DFT results

- RbAgMnCl6 (C2): r2SCAN+U+rVV10 electron mass parallel to the b-axis 7.2 m0, me* (5° from a*) 29 m0
- rubidium sodium zinc telluride RbNaZnTe2 (C2/c): DFT-r2SCAN bandgap (r2SCAN, SOC not included) 2.43 eV
- K3Gd(BO3)2 (Pnnm): DFT-r2SCAN μ0M 0.45 T
- CoZn2Ga (Pmmn): DFT-r2SCAN Co–Ga nearest-neighbor distance 2.48 Å, nearest-neighbour Zn–Zn distance 2.53 Å
- MgMnTeO6 (P312): r2SCAN+U magnetic moment per atom 0.00 μB per atom
- hafnium tantalum carbide Hf2TaC3 (Pnma): DFT-r2SCAN incompressibility 278 GPa
- barium nickel copper silicide Ba2Ni4CuSi4 (C2/m): DFT-r2SCAN rigidity modulus 34.4 GPa, elastic modulus 89.4 GPa, Poisson's ratio (μ) 0.30, crystal density 5.60 g/cc, K 73.7 GPa, universal anisotropy index A^U 1.8
- Rb3YPu2Te6 (C2/m): r2SCAN+rVV10 hull distance 0.0 meV per atom, crystal binding energy relative to isolated atoms 3.96 eV/atom, crystal density 5.82 g/cc, E_form (SOC) -1.503 eV/atom
- CsGdTeSe (P63mc): r2SCAN+rVV10 conduction-band density-of-states effective mass 0.97 m0, effective density of states in the conduction band at 300 K 2.4e+19 per cm³, energy separation to the next conduction band of the same spin 0.00 eV, effective mass of a hole (m*h) 0.87 m0, valence-band density-of-states effective mass 2.9 m0, effective density of states for holes at T = 300 K 1.2e+20 per cm³
- Rb2TlAsF6 (R3): DFT-HSE06 computed bandgap energy 5.26 eV
- Y12Co5Sn (Immm): DFT-r2SCAN formation enthalpy -0.21 eV/atom
- platinum tin antimonide Pt9SnSb2 (P2/m): DFT-r2SCAN bare Drude plasma energy 2.67 eV, minimum Drude plasma frequency over polarization directions 1.94 eV, lowest volume plasmon energy Ep 22.06 eV, absorptance averaged over the solar spectrum in the opaque limit 44 %, visible light transmittance of a 10 nm film 11 %, width of the hyperbolic frequency range 0.00 eV